First-principles data

Mg2Zn3Si in R-3m by r2SCAN (remark: metallic, and in good metals electrons carry most of the heat) → bulk over shear modulus 3.25, longitudinal sound speed 4.71 km/s, transverse sound speed 2.20 km/s, mean sound speed 2.47 km/s, Debye temperature 290 K, minimum lattice thermal conductivity 0.79 W/(m K)
AgTeSe2 in Pmn21 by r2SCAN+rVV10 (remark: metallic, and in good metals electrons carry most of the heat) → bulk over shear modulus 2.38, longitudinal sound speed 2.74 km/s, transverse sound speed 1.42 km/s, mean sound speed 1.59 km/s, Debye temperature 159 K, minimum lattice thermal conductivity 0.35 W/(m K)
Ca3LaSi8 in P-4m2 by r2SCAN (remark: metallic, and in good metals electrons carry most of the heat) → bulk over shear modulus 1.55, longitudinal sound speed 6.39 km/s, transverse sound speed 3.76 km/s, mean sound speed 4.17 km/s, Debye temperature 450 K, minimum lattice thermal conductivity 1.0 W/(m K)
Sc4In2O9 in P-3c1 by r2SCAN → bulk over shear modulus 2.34, longitudinal sound speed 7.57 km/s, transverse sound speed 3.95 km/s, mean sound speed 4.42 km/s, Debye temperature 574 K, minimum lattice thermal conductivity 1.6 W/(m K)
YAg2Ga in P63/mmc by r2SCAN (remark: metallic, and in good metals electrons carry most of the heat) → bulk over shear modulus 2.91, longitudinal sound speed 4.10 km/s, transverse sound speed 1.99 km/s, mean sound speed 2.23 km/s, Debye temperature 244 K, minimum lattice thermal conductivity 0.60 W/(m K)
zirconium monosulfide in P63/mmc by r2SCAN (remark: metallic, and in good metals electrons carry most of the heat) → bulk over shear modulus 1.86, longitudinal sound speed 6.59 km/s, transverse sound speed 3.69 km/s, mean sound speed 4.10 km/s, Debye temperature 469 K, minimum lattice thermal conductivity 1.1 W/(m K)
Sr4Al6O12Te sodalite by r2SCAN → bulk over shear modulus 2.26, longitudinal sound speed 6.46 km/s, transverse sound speed 3.40 km/s, mean sound speed 3.81 km/s, Debye temperature 432 K, minimum lattice thermal conductivity 1.1 W/(m K)
Sr2DyRuO6 in P21/c by r2SCAN → bulk over shear modulus 2.08, longitudinal sound speed 6.20 km/s, transverse sound speed 3.36 km/s, mean sound speed 3.75 km/s, Debye temperature 467 K, minimum lattice thermal conductivity 1.3 W/(m K)
LaRh6Ge3Sb in P-6m2 by r2SCAN (remark: metallic, and in good metals electrons carry most of the heat) → bulk over shear modulus 2.48, longitudinal sound speed 5.26 km/s, transverse sound speed 2.69 km/s, mean sound speed 3.01 km/s, Debye temperature 353 K, minimum lattice thermal conductivity 0.91 W/(m K)
NaNb3O8 in Pmmn by r2SCAN → bulk over shear modulus 2.69, longitudinal sound speed 4.92 km/s, transverse sound speed 2.45 km/s, mean sound speed 2.75 km/s, Debye temperature 338 K, minimum lattice thermal conductivity 0.93 W/(m K)
Na4Ga3Ge3O12(BH4) in P-43n by r2SCAN → bulk over shear modulus 2.52, longitudinal sound speed 5.05 km/s, transverse sound speed 2.57 km/s, mean sound speed 2.88 km/s, Debye temperature 357 K, minimum lattice thermal conductivity 0.98 W/(m K)
TiCrAlC in P63mc by r2SCAN (remark: metallic, and in good metals electrons carry most of the heat) → bulk over shear modulus 1.12, longitudinal sound speed 8.05 km/s, transverse sound speed 5.14 km/s, mean sound speed 5.65 km/s, Debye temperature 725 K, minimum lattice thermal conductivity 1.9 W/(m K)
Y3PdPt2InSn2 in Amm2 by r2SCAN (remark: metallic, and in good metals electrons carry most of the heat) → bulk over shear modulus 2.31, longitudinal sound speed 4.28 km/s, transverse sound speed 2.24 km/s, mean sound speed 2.51 km/s, Debye temperature 268 K, minimum lattice thermal conductivity 0.63 W/(m K)
TbFe(CN)6·4H2O in Cmcm by r2SCAN+rVV10 → bulk over shear modulus 3.06, longitudinal sound speed 4.87 km/s, transverse sound speed 2.32 km/s, mean sound speed 2.61 km/s, Debye temperature 341 K, minimum lattice thermal conductivity 1.0 W/(m K)
FeCo6 in I4/mmm by r2SCAN (remark: metallic, and in good metals electrons carry most of the heat) → bulk over shear modulus 1.87, longitudinal sound speed 6.32 km/s, transverse sound speed 3.53 km/s, mean sound speed 3.93 km/s, Debye temperature 525 K, minimum lattice thermal conductivity 1.5 W/(m K)
BaCaS2 in R-3m by r2SCAN+rVV10 → bulk over shear modulus 1.66, longitudinal sound speed 5.13 km/s, transverse sound speed 2.97 km/s, mean sound speed 3.29 km/s, Debye temperature 325 K, minimum lattice thermal conductivity 0.68 W/(m K)